Calculated properties

Compound & Space group & System & Theory & Electron band mass [m_0] \\
\hline
C2N2Te & Cmce & at 1.5 GPa & r2SCAN+D3(BJ) & 0.84 \\
C10H10FeN4O10 & P-1 & at 4.5 GPa & r2SCAN+rVV10 & 2.45 \\